formula	space group	case	method	result
intermetallic Hf2RhAu3	P4mm	neutral Au monovacancy (next to 1 Au, 5 Hf and 4 Rh), 24-atom cell, from the pure elements	MACE-MPA-0 (machine-learned potential)	defect formation energy 1.85 eV
ScZrCoGe2 (scandium zirconium cobalt germanide)	C2/m	-	r2SCAN+rVV10	mean density of states in a window of roughly ±0.4 eV centred on E_F 0.551 states/eV per atom
intermetallic Co3Pd2	P-6m2	-	SOGGA	mean density of states in a window of roughly ±0.4 eV centred on E_F 1.085 states/eV per atom; spin polarisation near the Fermi level -57.12 %; largest atomic spin magnetic moment 1.999 μB
Ca3Ni2Zn2Sb4 (calcium nickel zinc antimonide)	P-3m1	Cu dopant on a Zn site, 1 in 6	r²SCAN	unit-cell edge length a 4.339 angstrom; c 15.79 angstrom; average bond length at the dopant site (7 nearest neighbors) 2.736 angstrom; change in average atomic volume -1.883 %
NbMo4SSe9	Cm	sheet, 2 layers	r2SCAN+D3(BJ)	cleavage energy E_cl 0.51 J/m²
Pt7SnSb2 (platinum tin antimonide)	I4/mmm	(100) surface, 7.9 Å film	r²SCAN	electron work function 4.70 eV
PtTe5	Cmmm	(100) surface, 6.2 Å film	PBEsol	calculated VBM–CBM gap 0.00 eV
InAl2Ga3PAs5	Cm	-	r²SCAN	volume 23.3 Å3/atom